Computed values

## YTcRu [Amm2]
r2SCAN results
magnetic moment: 0.00 μB per atom

## W4FeB4 [Immm]
r2SCAN results
magnetic moment: 0.00 μB per atom

## Re3CoOs [P2_1/m]
r2SCAN results
remark: the magnetic order is undecided
magnetic moment: 0.15 μB per atom

## Sc4CON2 [P-3m1]
PBEsol results
remark: the magnetic order is undecided
magnetic moment: 0.01 μB per atom

## HfPtBi [F-43m]
r2SCAN+rVV10 results
magnetic moment: 0.00 μB per atom

## ordered Hg0.25Cd0.5Zn0.25Sb [P2_1]
HSE06 results
magnetic moment: 0.00 μB per atom

## Mo4BS8Br3 [P-6]
r2SCAN+rVV10 results
magnetic moment: 0.00 μB per atom

## V2WO6 [Pbcn]
r2SCAN+U results
magnetic moment: 0.00 μB per atom

## Al4GeP4S [P3m1]
HSE06+D3 results
magnetic moment: 0.00 μB per atom

## CdSiP2 [Pna21]
r2SCAN results
magnetic moment: 0.00 μB per atom

## ordered Ba0.5Ca0.5Hg2 [P6/mmm]
r2SCAN results
magnetic moment: 0.00 μB per atom

## TiCoB [P-62m]
r2SCAN results
magnetic moment: 0.00 μB per atom

## Pd6PH3 [P4mm]
r2SCAN results
magnetic moment: 0.00 μB per atom

## B9C2N9 [R3m]
HSE06 results
magnetic moment: 0.00 μB per atom

## Li6C3Cl2 [C2/m]
PBEsol results
magnetic moment: 0.00 μB per atom

## InGaTeO6 [P4_2nm]
HSE06 results
magnetic moment: 0.00 μB per atom

## LuMg2S3 [P-3m1]
r2SCAN results
magnetic moment: 0.00 μB per atom

## CoRu3B6 [P3m1]
PBEsol results
magnetic moment: 0.00 μB per atom

## Li2SrTiSe4 [I-42m]
r2SCAN results
magnetic moment: 0.00 μB per atom

## VCrGa2 [Fm-3m]
r2SCAN results
magnetic moment: 0.14 μB per atom

## Y4CoSc3W4O24 [P1]
r2SCAN+rVV10 results
magnetic moment: 0.00 μB per atom

## Zr4TaN7 [C2]
HSEsol results
magnetic moment: 0.00 μB per atom

## Na6CaBi2Mg2HgO12 [P2]
r2SCAN results
magnetic moment: 0.00 μB per atom

## ZrGa2 [Cmmm]
r2SCAN results
magnetic moment: 0.00 μB per atom

## Sn2Se3 (tin sesquiselenide) [R-3]
r2SCAN results
magnetic moment: 0.00 μB per atom

## HoSc2Fe9 [R-3m]
r2SCAN results
remark: 4f moments left out
magnetic moment: 1.57 μB per atom

## KAl2GeAs [P2/m]
r2SCAN+rVV10 results
magnetic moment: 0.00 μB per atom

## Li4BaSe3 [R-3m]
r2SCAN+rVV10 results
magnetic moment: 0.00 μB per atom

## TaNbMoSi6 [C222]
r2SCAN results
magnetic moment: 0.00 μB per atom

## Tb2GeSiH2 [Amm2]
PBEsol results
remark: 4f moments left out
magnetic moment: 0.00 μB per atom

## Mg2Si5O12 [I222]
r2SCAN results
magnetic moment: 0.00 μB per atom

## ZrNbCN [P4/mmm]
r2SCAN results
magnetic moment: 0.00 μB per atom